Computed values

- Ba4In2O5Cl4 in P4/mmm, No. 123: r2SCAN energy of formation -2.56 eV per atom
- Zr15O2 in P-3: r2SCAN energy above competing phases 49 meV/atom, states at Fermi level 1.03 per eV per atom
- Cs2TiVBr6 in P-3m1, No. 164: r2SCAN+U (remark: the magnetic order is undecided) net moment 0.00 μB per atom
- GdNiC2 in Amm2, No. 38, U: 5, valence: 3: r2SCAN+U, with Gd³⁺ and U = 5 eV position of the highest filled 4f level by r2SCAN+U -8.0 eV, position of the lowest empty 4f level by r2SCAN+U 3.7 eV